Calculated properties

Within DFT-PBEsol, MgIrRhAl (space group F-43m) is found to have a bulk modulus of 188 GPa.
hexagonal NbCu₂ (space group P6/mmm, hexagonal) was studied in DFT-HSE06, where its bulk modulus equals 170 GPa.
Nb2VC3 (space group P-3m1) was studied in PET-OMAD-S (machine-learned potential), where its bulk modulus equals 283 GPa.
tetragonal La₂Cu (space group I4/mcm, tetragonal) was studied in PET-OMat-S (machine-learned potential), where its bulk modulus equals 38 GPa.
Within DFT-r2SCAN, trigonal NbV₂Au₉ (space group P3̄m1, trigonal) is found to have a bulk modulus of 147 GPa.
Within DFT-PBEsol, ZnAlAsO (space group Pca21) is found to have a bulk modulus of 85 GPa.
orthorhombic AgAuIn₂Te₄ (space group Fmm2, orthorhombic) was studied in DFT-PBEsol, where its bulk modulus equals 17 GPa.
triclinic LiAgIn₂Se₃Te (space group P1, triclinic) was studied in DFT-PBEsol, where its bulk modulus equals 38 GPa.
Within DFT-PBEsol, triclinic Sc₄GaB₃O₁₂ (space group P1̄, triclinic) is found to have a bulk modulus of 78 GPa.
Within PET-MAD-S 1.6 (machine-learned potential), tetragonal Fr₂CsH₃ (space group I4/mmm, tetragonal) is found to have a bulk modulus of 12 GPa.
Lu3Y2GaN6 (space group P-6m2) was studied in MACE-MPA-0 (machine-learned potential), where its bulk modulus equals 121 GPa.
Within DFT (LDA), tetragonal MgCdSi₂As₄ (space group I4̄, tetragonal) is found to have a bulk modulus of 70 GPa.
MoPt5 (space group P-62m) was studied in DFT-PBEsol, where its bulk modulus equals 297 GPa.
Within SevenNet-l3i5 (machine-learned potential), Ba3GeO5 (space group P-43m) is found to have a bulk modulus of 71 GPa.
tetragonal K₂NaOI (space group P4/mmm, tetragonal) was studied in DFT-PBEsol, where its bulk modulus equals 24 GPa.
tetragonal RbIn₄I₅ (space group I4/m, tetragonal) was studied in PBE0+SOC, where its bulk modulus equals 13 GPa.